formula; space group; system; method; remark; surface energy [J/m2]
(11-3) SrCaLaBiO6 surface; Pc; -; r2SCAN; -; 1.07
(100) Be8GaSn7As16 surface; I-4; -; r2SCAN; -; 0.84
(103) FeCo3Ga4 surface; P4/mmm; -; r2SCAN; -; 1.65
(0001) TaPt3 surface; P63/mmc; -; r2SCAN; -; 1.90
(211) Nb6OsPd surface; Pm-3; -; r2SCAN; -; 2.67
(10-12) IrB3 surface; P63/mmc; -; r2SCAN; -; 1.79
(101) AlSbI6 surface; P21/m; -; r²SCAN+rVV10; perhaps lowered by a distortion; 0.07
Y4Fe3Al16; P4/mmm; (101) surface; r2SCAN; -; 1.50